formula, space group, case, theory, result
PbMgSe2, R3m, -, rVV10, Debye characteristic temperature from elastic data 155.4 K
WSCl4, P-1, at 1.5 GPa, HSE06+D3(BJ), theoretical VBM–CBM gap 2.63 eV
tetragonal Sc2NbZn, P4/mmm, -, PBEsol, average volume per atom 18.8 Å3/atom
rhombohedral TaNbMo3, R3m, -, MACE-MPA-0 (machine-learned potential), Voigt–Reuss–Hill shear modulus 97.88 GPa; Young's modulus (Voigt–Reuss–Hill average) 263.4 GPa; elastic stiffness coefficient c11 407.3 GPa; elastic stiffness coefficient c12 209.6 GPa; elastic stiffness coefficient c13 237.1 GPa; elastic stiffness coefficient c33 374.3 GPa
InGaTe3, Cmc21, +4.5% uniaxial strain along [100], r2SCAN+D3(BJ), longest Te–neighbour distance in the first coordination sphere 3.077 Å; average lateral strain -1.609 %
monoclinic C2F6S, P21/m, -, HSE06+D3(BJ), "theoretical direct gap Eg,dir 6.843 eV"
tetragonal MgIn2GeN4, I-42m, (100) in-plane biaxial strain of -1.5%, RS-DDH, "theoretical direct gap Eg,dir 2.113 eV"
rhombohedral ScAuO2, R-3m, -, PBEsol, K0 150 GPa
rhombohedral ordered Ba0.5Sr0.5Te, R-3m, +1.5% uniaxial deformation along [11-20], SG4, lowest optical-branch frequency at the BZ center (negative for an imaginary mode) 79.81 cm⁻¹
cubic TiTaCr4, F-43m, -, HSE03+SOC, D(E) averaged from about 0.2 eV below to about 0.2 eV above EF 0.443 states/eV per atom
tetragonal ZrTiPt, I4mm, -, PBEsol, D(E) averaged from about 0.2 eV below to about 0.2 eV above EF 0.570 states/eV per atom; ⟨vF⟩ 4.657 10⁵ m/s; Voigt–Reuss–Hill shear modulus 63.44 GPa; Young's modulus (Voigt–Reuss–Hill average) 168.2 GPa; elastic stiffness coefficient c11 248.3 GPa; elastic stiffness coefficient c12 119.4 GPa
Zr4ZnInN2, P-6m2, -, HSE06, theoretical VBM–CBM gap 0.00 eV